Within DFT-LDA, CrNi$_{5}$ in No. 65 (remark: doubtful: it includes the strain energy of another functional's geometry) is found to have a formation energy of 0.0 eV per atom.

LaLuCN2O2 in P3m1 was studied in HSE06+BSE (remark: doubtful), where its binding energy of the lowest direct exciton equals 0.753 eV and its refractive index at 589 nm with excitons equals 2.090.

CuGaSeS in I212121 was studied in PBE0+SOC, where its highest zone-centre vibration of the computed cell equals 342.8 cm⁻¹.

Ti$_{3}$MoIr$_{2}$ in No. 65 was studied in MACE-MPA-0 (machine-learned potential) (remark: without LO-TO splitting), where its highest zone-center phonon equals 241 cm⁻¹.